Calculated properties

DFT-HSE06 run on Cr4W4Ta (No. 139), under biaxial strain of -1% in the (001) plane finished: average DOS within approximately ±0.2 eV of the Fermi level = 0.370 states/eV per atom
SCAN run on Fe4ReV (No. 216) (remark: doubtful) finished: average DOS within approximately ±0.2 eV of the Fermi level = 1.138 states/eV per atom, spin polarization near the Fermi level = -28.21 %, largest single-site spin moment (m_max) = 2.369 μB
DFT-r2SCAN run on Mo2WV2 (No. 166) finished: average DOS within approximately ±0.2 eV of the Fermi level = 0.552 states/eV per atom
DFT (LDA) run on MgPt2Al (P4/mmm), -0.5% uniaxial strain along [001] finished: average DOS within approximately ±0.2 eV of the Fermi level = 0.310 states/eV per atom, mean Fermi speed = 6.768 10⁵ m/s, E_strained − E_unstrained = 0.236 meV/atom, uniaxial normal stress (compression negative) = -0.617 GPa
rev-vdW-DF2 run on Ti3S4SeTe (No. 156), external pressure of 4 GPa finished: average DOS within approximately ±0.2 eV of the Fermi level = 0.354 states/eV per atom
DFT-PBEsol run on AlLiF6 (Fm-3m) (remark: doubtful: a missing or small moment may come from starting with too little spin, or none) finished: average DOS within approximately ±0.2 eV of the Fermi level = 1.319 states/eV per atom
r2SCAN+rVV10 run on Cu3Ti (No. 221) finished: average DOS within approximately ±0.2 eV of the Fermi level = 1.178 states/eV per atom, mean Fermi speed = 2.717 10⁵ m/s, spin polarization near the Fermi level = 40.63 %, largest single-site spin moment (m_max) = 1.022 μB
DFT-PBEsol run on Y4SrS5 (No. 166), lattice parameters set to SrY4Se5 values (remark: doubtful: the k-mesh, or the interpolation on it, may be too coarse) finished: average DOS within approximately ±0.2 eV of the Fermi level = 0.381 states/eV per atom
r2SCAN+SOC run on SnInAg (No. 12), uniaxial strain ε = +1% along [001] finished: average DOS within approximately ±0.2 eV of the Fermi level = 0.439 states/eV per atom
MS-PBEl run on Al3Pd4La2Si (No. 115), lattice parameters set to La2Pd4Ga3Si values (remark: doubtful) finished: average DOS within approximately ±0.2 eV of the Fermi level = 0.613 states/eV per atom
vdW-DF-cx run on GaMg (No. 12), uniaxial strain ∥ [001]: +1.6%, transverse dimensions constant finished: average DOS within approximately ±0.2 eV of the Fermi level = 0.391 states/eV per atom, mean Fermi speed = 10.45 10⁵ m/s
DFT-PBEsol run on PtCo4Nb (No. 216) finished: average DOS within approximately ±0.2 eV of the Fermi level = 1.683 states/eV per atom, spin polarization near the Fermi level = -64.97 %, arithmetic mean of the Voigt and Reuss shear moduli = 102.6 GPa, isotropic Young's modulus in the Voigt–Reuss–Hill (VRH) scheme = 267.8 GPa, elastic modulus C11 = 365.8 GPa, elastic modulus C12 = 160.8 GPa